Simulation summary

[r2SCAN] TiTaNi₆ (P6̄m2): bulk modulus = 230 GPa